At the r²SCAN+rVV10 level, TiGaAuS4 in P-1, triclinic shows a magnetic moment of 0.00 μB/atom. At the DFT-r2SCAN level, Nb2Cr4C3 in P-3m1 (no spin) shows an E_f of -0.01 eV/atom. According to r²SCAN+rVV10, NiAs2S4 in R-3m, rhombohedral has a maximum local moment m_max of 1.30 μ_B, a μ_0M of 0.00 T and an energy of the lowest non-ferromagnetic order relative to the ferromagnetic state of -3 meV per magnetic atom. According to r²SCAN+rVV10, LaGeNbSe5 in P2_1, monoclinic has a cell volume per atom of 25.5 Å³/atom.